DFT-HSE06 gives a titanium-on-hafnium substitution neighboring lithium in an interstitial position in baddeleyite-type HfO2 (spin state with total moment 1 μB for defect charge 0 and 2 μB for defect charge -1) (remark: the host also self-traps holes; such values missed their lab check) an emission FWHM at 0 K for hole capture in charge state -1 of 0.54 eV.

r2SCAN+rVV10 predicts that an antiparallel bilayer of CdI2-type ZnBr2 on ZrS2 with its upper layer shifted 7/12 of the cell's long diagonal from AbC CbA stacking (heterostructure strained to a common lattice, labels start at the bottom plane, capital letters mark anions, AbC AcB stacking sits at 1/3) (remark: not checked against measurements) has an E − E(AbC AcB) of 13.93 meV per unit cell, a distance from the top atomic plane of the lower layer to the bottom atomic plane of the upper layer of 3.258 Å and a potential step ΔV (upper minus lower vacuum) of 73.4 mV.

DFT-r2SCAN predicts that amorphous indium gallium zinc oxide (In:Ga:Zn = 1:4:1 in atomic ratio) with interstitial oxygen (defect of charge -1, O–Ga, O–Zn and O–Zn bonds 1.94, 2.06 and 2.23 Å long, respectively) (remark: a learned potential made the glass) has a Bader charge on that O atom of -0.86 e.

DFT-r2SCAN gives O on C's site next to S on C's site in 4H-SiC (P63mc) (in its lowest form at each charge) (remark: its two charges lie on unlike sites or axes; not checked against measurements) a double donor level (2+/+) above Ev of 2.13 eV, a linear pressure coefficient of ε(+2/+1) − E_VBM of 5 meV/GPa and a pressure coefficient of EC − ε(+2/+1) of -3 meV/GPa.

DFT-r2SCAN predicts that Cl on S's site next to interstitial H in 2H-MoS2 (P63/mmc) (2H polytype, at the measured lattice, charge -1, Cs symmetry, local vibrational mode: the 3rd highest of 4) has a mode kinetic energy fraction on the defect H of 0.97 and an angle of the mode eigenvector to the crystallographic c axis at the defect's hydrogen atom of 85 °.

DFT-HSE06 gives a vacancy of Al in rhombohedral LaAlO3 (R-3c) (net spin 2 μB at charge +1 and 1 μB at charge 0, in a metastable form at charge 0) (remark: the same atoms are lower as another defect) a mass-weighted lattice relaxation ΔQ between the +1 and 0 charge states of 3.79 amu^½ Å and a largest atom displacement on changing charge state, +1/0 of 0.32 Å.

RPBE//r2SCAN+rVV10 gives initially bare rutile TiO2(110), after replacing 5.2 O per nm² by S (surface unit cell of 1.15 nm²) (remark: sensitive to the slab's thickness) a change in the vacuum level from the unmodified surface, with potentials aligned deep in the slab of 0.52 eV.

r2SCAN ΔSCF on r2SCAN+rVV10 geometries gives a surface Ta atom (bonded to 5 N, and to Cl of the adsorbate; 0.6 Å below the adsorbate-free surface's top heavy atom; one of 4 alike) beside reacted SnCl4 (split into Cl2Sn (on Ta) and 2 × Cl (on Ta)) on bare cubic TaN(100), distorted (coverage 0.65 per nm²) (remark: its lab check passed, but had no case like this; the thin slab distorts; the surface is metastable, as it has a lower form; the slab is probably too thin, so it may be 0.4 eV off; other products may be lower) a Ta 4f7/2 binding energy shift relative to the substrate peak of 0.04 eV, a ΔBE_initial(Ta 4f7/2) vs. substrate peak of -0.03 eV and a core-hole screening contribution to the Ta 4f7/2 BE shift relative to the substrate signal of 0.07 eV.

optB88-vdW//rev-vdW-DF2 predicts that CH3O-covered Al-terminated NiAl(100) (1.0 nm² surface supercell) (remark: not checked against measurements) has a coverage-dependent average formation energy per adsorbate, θ = 10.0 nm⁻², relative to CH4, H2O and H2 in the gas phase of -0.56 eV, a coverage-dependent average formation energy per adsorbate, θ = 11.0 nm⁻², relative to CH4, H2O and H2 in the gas phase of -0.36 eV and a coverage-dependent average formation energy per adsorbate, θ = 12.1 nm⁻², relative to CH4, H2O and H2 in the gas phase of -0.18 eV.

binary-encounter-Bethe (BEB) theory on G0W0 levels//ωB97X-D3(BJ) predicts that gaseous Si(vinyl)F3 (name: trifluoro(vinyl)silane) (remark: not checked against measurements) has a 100 eV total electron ionisation (EI) cross-section of 10.2 Å², a 200 eV total electron ionisation (EI) cross-section of 8.84 Å², a 500 eV total electron ionisation (EI) cross-section of 5.58 Å² and a 1000 eV total electron ionisation (EI) cross-section of 3.48 Å².

r2SCAN+rVV10 predicts that a single Co adatom on two layers of pseudomorphic Ru on Rh(111) (remark: this method missed its lab check on metal adatoms; the slab's magnetism may be an artefact; the added element's arrangement is assumed) has an adsorption energy referenced to the isolated gas-phase atom (negative if bound) of -3.888 eV.

DFT-HSE06 predicts that an arsenic-on-sulfur substitution in ordered ZnSe0.25S0.75 (P-43m) (ordered alloy) (remark: a charge may not be stable; not checked against measurements) has a most positive thermodynamically stable charge state of 2 e.

PBEsol on HSE06 geometries predicts that a beryllium-on-aluminum substitution in corundum (Al2O3) (charge +2, spin 3/2, about C3 symmetry, nucleus: O with 4 Al at 1.87 to 2.03 Å, 2.47 Å from the atom with the most spin, mean of 3 alike) has a ¹⁷O isotropic hyperfine coupling constant of -4.21 MHz, an axial component of the ¹⁷O hyperfine tensor, (A∥ − A_iso)/2 of -9.15 MHz, a ¹⁷O NQCC of -1.27 MHz and a Voronoi spin population of the atom of 0.169 electrons.

DFT-r2SCAN gives an O atom (bonded to 2 In, 1 Ga and 1 Zn; 2.76 Å from the defect) at an O vacancy (charge 0; the missing O was bonded to 1 In and 2 Ga; nearest metals Ga at 1.1 Å, Ga at 1.7 Å, In at 2.6 Å, In at 3.0 Å and Zn at 3.3 Å) in amorphous In-Ga-Zn oxide (In:Ga:Zn = 2:1:1) (remark: not checked against measurements; a learned potential made the glass; with the core hole its sign may differ) an O 1s BE shift (initial state only) vs. mean O BE of the defect-free film of -0.15 eV and an initial-state O 1s core-level shift (CLS) from the same atom's binding energy in the pristine structure of 0.03 eV.

DFT-HSE06 predicts that a molybdenum-on-gallium substitution in GaN (charge +2, spin 1/2, about Cs symmetry, nucleus: Mo with 4 N at 1.90 to 1.93 Å, part of the defect and with the most spin) (remark: not checked against measurements) has an eQV_zz/h for ⁹⁵Mo of -6.09 MHz and an electric field gradient asymmetry parameter of 0.16.

transition-state theory with Eckart tunneling on PBE0-D3(BJ)//ωB97X-D3(BJ) gives the gas-phase abstraction Ru(EtCp)(dmpd) + F → Ru(CH3C(CH2)CHC(CH2)CH2)(EtCp) + HF (dmpd: 2,4-dimethylpentadienyl) (remark: not checked against measurements; in ωB97M-V at 300 °C it's limited by collisions, so only an upper bound; overstated, as the saddle lies below the reactants) a base-10 logarithm of the limiting high-pressure rate constant k∞ in cm³ molecule⁻¹ s⁻¹ at 100 °C of -9.3, a base-10 logarithm of the limiting high-pressure rate constant k∞ in cm³ molecule⁻¹ s⁻¹ at 200 °C of -9.2, a base-10 logarithm of the limiting high-pressure rate constant k∞ in cm³ molecule⁻¹ s⁻¹ at 300 °C of -9.2 and a base-10 logarithm of the limiting high-pressure rate constant k∞ in cm³ molecule⁻¹ s⁻¹ at 400 °C of -9.2.